According to a mean-field microkinetic model on rev-vdW-DF2 (worse than guessing on published processes), thermal ALD of HfSi on Si-terminated HfSi(210) (axes b < c < a) from Hf(N(CH3)2)3Cp, then SiH4 (doses: 10 Pa for 2 s then 100 Pa for 10 s, with 5 s purges) (remark: this model missed its lab check; the model has no sink for the precursor's carbon, so any that stays limits growth; no growth of HfSi, with solid SiC favoured; that may be false, as this functional puts deposition too far uphill) has a net Hf growth per cycle (100 °C) of 0.00 atoms/nm², a net Si growth per cycle (100 °C) of 0.00 atoms/nm², a net Hf growth per cycle (200 °C) of 0.00 atoms/nm², a net Si growth per cycle (200 °C) of 0.00 atoms/nm², a net Hf growth per cycle (300 °C) of 0.00 atoms/nm² and a net Si growth per cycle (300 °C) of 0.00 atoms/nm².